First-principles data

Formula  Space group  Case  Theory  Remark  Average nearest-neighbor distance at the 3-coordinate Ge site [angstrom]
BaGeS₂  #6  -  DFT-r2SCAN  -  2.438
InGeCrF₆  #143  constrained to the InSnCrF₆ lattice  rVV10  doubtful  2.028